{"formula": "tetragonal O6 Pt1 Ti2", "sg": "P4_2/mnm", "xc": "r²SCAN+U", "calculated density [g/cm3]": 6.71, "formation energy with respect to competing phases [meV atom⁻¹]": 21}
{"formula": "NbWB", "sg": "Cmcm", "xc": "r2SCAN meta-GGA", "net magnetic moment μ [μ_B/atom]": 0.00}